First-principles data

reaction chd* → cyclo[CH2CHCHCHCHCH]* + H* on Rh(111) precovered with 11.9 H per nm², 1.01 nm² cell, chd: 1,3-cyclohexadiene by optB88-vdW//rev-vdW-DF2 (remark: the same calculation in rev-vdW-DF2 missed its lab check on clean surfaces' barriers; any barrier to entering the layer is left out) => energy of the transition state relative to the gas-phase reactant -1.27 eV
the reaction AlH(CH3)2* → Al(CH3)2* + H* on Al/Rh-terminated RhAl(110) precovered with 15.8 Rh per nm², 1.01 nm² cell by RPBE//rev-vdW-DF2 (remark: the top lies below the separated reactants or products) => energy of the transition state relative to the gas-phase reactant -2.18 eV
dissociation of adsorbed SiCl2 into adsorbed SiCl and Cl on the F-covered, Si-terminated Mo3Si(110) surface (14.8 F nm⁻²), 1.35 nm² cell by RPBE//rev-vdW-DF2 (remark: the layer has a lower arrangement that the search missed; the barrier may be too high, as the path starts above the reactants' lowest state; the surface itself rearranges; counts from the reactant's rearranged layer; the top may be too high, as its layer is in a higher form than the reactant's; may include a further rebuilding of the surface; any barrier to entering the layer is left out; only an estimate, as no saddle converged) => energy of the transition state relative to the gas-phase reactant 1.28 eV
reaction Ni(iPr-dad)2* → Ni(iPr-dad)* + iPr-dad* on Al/Ni-terminated NiAl(110) precovered with 0.6 iPr-dad per nm², 1.64 nm² cell, iPr-dad: 1,4-diisopropyl-1,4-diazabutadiene by optB88-vdW//rev-vdW-DF2 (remark: the same calculation in rev-vdW-DF2 missed its lab check on clean surfaces' barriers; the path may rise further; any barrier to entering the layer is left out; only an estimate, as no saddle converged) => energy of the transition state relative to the gas-phase reactant -0.34 eV
reaction SiH2I2* → SiH2I* + I* on Ni-terminated δ-Ni2Si(100) (axes b < a < c) precovered with 5.7 I per nm², 1.05 nm² cell by RPBE//rev-vdW-DF2 (remark: a lower path, on which other bonds change too, may exist) => energy of the transition state relative to the gas-phase reactant 1.93 eV, energy of the transition state less that on the clean surface, both relative to the gas 3.01 eV
Ir(CH2CHCH2)3(a) → Ir(CH2CHCH2)2(a) + CH2CHCH2(a) on Ir(211) precovered with 7.7 × 10¹⁴ CO/cm², 1.82 nm² cell by RPBE//rev-vdW-DF2 (remark: any barrier to entering the layer is left out) => energy of the transition state relative to the gas-phase reactant 2.20 eV
(CH3)3CNH2* dissociation to CH3C(CH2)(CH3)NH2* and H* on the Mo(110) surface at a Cp precoverage of 2.3 nm⁻², 1.75 nm² cell by rev-vdW-DF2 (remark: this method missed its lab check on clean surfaces' barriers; any barrier to entering the layer is left out) => energy of the transition state relative to the gas-phase reactant -0.33 eV
the reaction Co(iPr-amd)2* → Co(CH3CH(CH3)NC(CH3)NC(CH3)CH3)(iPr-amd)* + H* on Co/Si-terminated CoSi(100) precovered with 2.6 CH3 per nm², 1.56 nm² cell, iPr-amd: N,N'-diisopropylacetamidinate by RPBE//rev-vdW-DF2 (remark: the barrier may be far too high, as the path may not begin at the reactant's lowest pose; may be bound too weakly, as this method favours another spin) => energy of the transition state relative to the gas-phase reactant 2.00 eV
reaction Ru(C2H5)Cp(CO)2* → Ru(C2H4)Cp(CO)2* + H* on Ru(10-15) precovered with 11.8 H per nm², 1.69 nm² cell by RPBE//rev-vdW-DF2 (remark: the barrier may be too high, as the path starts above the reactants' lowest state) => energy of the transition state relative to the gas-phase reactant 2.17 eV
the reaction Cu(P(CH3)3)(Cp)* → Cu(Cp)* + P(CH3)3* on Cu(111) by RPBE//rev-vdW-DF2 => energy of the transition state relative to the gas-phase reactant 0.63 eV
dissociation of adsorbed MoF6 into MoF5* and F* on Si-terminated MoSi2(112) (tetragonal phase) bearing 3.2 N(CH3)2 per nm², 1.24 nm² cell by r2SCAN+rVV10//rev-vdW-DF2 (remark: the same calculation in rev-vdW-DF2 missed its lab check on clean surfaces' barriers; any barrier to entering the layer is left out; the saddle is mainly another motion than the bond's breaking) => energy of the transition state relative to the gas-phase reactant -2.64 eV
dissociation of adsorbed SiH2Cl2 into adsorbed SiHCl2 and H on the Ta-covered, Si-terminated TaSi2(10-12) surface (17.7 Ta nm⁻²), 1.53 nm² cell by RPBE//rev-vdW-DF2 (remark: the layer has a lower arrangement that the search missed; the barrier may be far too high, as the path may not begin at the reactant's lowest pose; the saddle is mainly another motion than the bond's breaking; further bonds break past the saddle) => energy of the transition state relative to the gas-phase reactant 0.07 eV